Computed values

r2SCAN predicts that the Mössbauer signal from 193Ir nuclei in orthorhombic CaLaIr₂Ga (space group Imm2, no. 44) has an isomeric shift of iridium referred to Ir metal of 1.16 mm/s.